Q: What does GGA-PBE give for ordered Zr₀.₅Hf₀.₅O₂ in No. 115 (under uniaxial strain of +3.6% in the [110] direction)?
A: The unit-cell edge length a is 3.655 Å, the unit cell dimension c is 5.238 Å, the density is 7.927 g/cm³, the mean nearest-neighbour (NN) spacing is 2.083 Å, the shortest bond length from Zr to its first coordination sphere is 2.088 Å and the maximum first-shell bond length around zirconium is 2.088 Å.

Q: What does PBE+D3(BJ) give for SnSSe in No. 186 ((0001) in-plane biaxial strain of +1.5%) (remark: without LO-TO splitting)?
A: The maximum zone-center phonon frequency (no LO-TO splitting) is 307 1/cm.

Q: What does PET-MAD-S 1.6 (machine-learned potential) give for Ge₉C in No. 160?
A: The C44 is 41.80 GPa, the Voigt-Reuss-Hill Poisson ratio ν_VRH is 0.245, the Vickers hardness (empirical model) is 6.860 GPa, the longitudinal sound speed in the polycrystalline material is 5.014 km s⁻¹, the aggregate shear-wave velocity V_S is 2.914 km s⁻¹ and the elastic Debye temperature θ_D is 350.8 K.

Q: What does LDA give for InNa₃S₂ in No. 47?
A: The V/N is 25.8 Å^3/atom.